With r2SCAN with HSE06 band edges, we obtain for Pd$_{i}$ in CN$_4$Si$_2$ (Aea2, No. 41) (growth conditions chosen to minimise the dopant's formation energy, Pd chemical potential 0 eV referenced to the element) (remark: a lower state may be missing; not checked against measurements) a formation energy with Fermi level at valence band top (charge +1) of 0.19 eV, a formation energy with Fermi level at valence band top (charge 0) of 2.49 eV, a formation energy with Fermi level at valence band top (charge -1) of 6.51 eV, a formation energy with Fermi level at valence band top (charge -2) of 10.55 eV and a formation energy with Fermi level in mid gap of 2.49 eV.
With HSE06, we obtain for Pd$_{La}$ in rhombohedral AlLaO$_3$ (μ$_i$ = μ$_i$(pure element) for every species) (remark: a hybrid suits this metal reservoir poorly; not checked against measurements) a formation energy with Fermi level at valence band top (charge -3) of 18.70 eV.
With r2SCAN with HSE06 band edges, we obtain for Sc on Ga's site in zinc-blende GaP (F-43m) (in the growth that favours it most, with chemical potentials relative to the elements of -3.39 eV for Sc and -1.05 eV for Ga) (remark: not checked against measurements) a formation energy with Fermi level at valence band top (charge 0) of 1.79 eV, a formation energy with Fermi level at valence band top (charge -1) of 4.09 eV and a formation energy with Fermi level in mid gap of 1.79 eV.
Calculations on Pt$_{i}$ in cuprite (Cu$_2$O) (growth conditions chosen to minimise the dopant's formation energy, Pt chemical potential -0.71 eV referenced to the element) with r2SCAN with HSE06 band edges (remark: a lower state may be missing; not checked against measurements) yield a formation energy with Fermi level at valence band top (charge 0) of 3.16 eV and a formation energy with Fermi level in mid gap of 3.16 eV.
Calculations on Er on Hf's site in HfZrO4 (P21) (an ordered alloy, in the growth that favours it most, with chemical potentials relative to the elements of -8.1 eV for Er and -9.21 eV for Hf) with r2SCAN with HSE06 band edges (remark: the guest's 4f shell is frozen; not checked against measurements) yield a formation energy with Fermi level at valence band top (charge +1) of 1.12 eV, a formation energy with Fermi level at valence band top (charge -1) of 2.50 eV and a formation energy with Fermi level in mid gap of -0.35 eV.
Calculations on Gd$_{In}$ in Al$_3$As$_4$In (P$\bar{4}$3m, No. 215) (chemically ordered alloy, growth conditions giving the lowest formation energy, Δμ(Gd) = -3.61 eV, Δμ(In) = -0.78 eV with respect to elemental Gd and In) with r2SCAN with HSE06 band edges (remark: the defect may not keep this charge in a larger cell; the guest's 4f shell is frozen; not checked against measurements) yield a formation energy with Fermi level at valence band top (charge +1) of 2.50 eV and a formation energy with Fermi level at valence band top (charge -1) of 4.67 eV.
With r2SCAN+rVV10 with HSE06 band edges + a hydrogenic model with r2SCAN's band mass, we obtain for Ag$_{i}$ in Al$_4$AsSb$_3$ (P$\bar{4}$3m, No. 215) (chemically ordered alloy, growth conditions giving the lowest formation energy, Δμ(Ag) = 0 eV with respect to elemental Ag) (remark: a lower state may be missing; not checked against measurements) a formation energy with Fermi level at valence band top (charge 0) of 1.81 eV.
Calculations on Ag on Y's site in YAl3N4 (Cm) (an ordered alloy, in the growth that favours it most, with chemical potentials relative to the elements of 0 eV for Ag and -2.89 eV for Y) with r2SCAN with HSE06 band edges (remark: the host itself is unstable; the chemical potentials are unsure; not checked against measurements) yield a formation energy with Fermi level at valence band top (charge +2) of 1.52 eV, a formation energy with Fermi level at valence band top (charge +1) of 2.44 eV, a formation energy with Fermi level at valence band top (charge 0) of 3.29 eV, a formation energy with Fermi level at valence band top (charge -1) of 4.94 eV, a formation energy with Fermi level at valence band top (charge -2) of 7.29 eV and a formation energy with Fermi level in mid gap of 3.09 eV.